DFT results

- InGaZnO4 (amorphous, quench rate = 270 K/ps), In atom (neighbours O at 2.12, 2.21, 2.22, 2.23, 2.24 and 2.28 Å; nearest metal Ga at 2.92 Å; 3.62 Å from the defect) at interstitial H (charge 0; as H on metal; nearest metals Zn at 1.7 Å, In at 2.1 Å, Ga at 2.7 Å, Zn at 2.8 Å and Ga at 3.0 Å): r²SCAN (remark: a learned potential made the glass; the structure isn't a minimum in HSE06; this method's Ga and In couplings were 30 to 70% too small in two measured radicals; the isotropic part lacks core polarization; this form is never the stable one in HSE06) ¹¹⁵In isotropic hyperfine coupling constant -33.7 MHz, smallest-magnitude principal value of the ¹¹⁵In hyperfine tensor -33.0 MHz, intermediate-magnitude principal value of the ¹¹⁵In hyperfine tensor -33.8 MHz, A_max(¹¹⁵In) (hyperfine principal value of largest magnitude) -34.3 MHz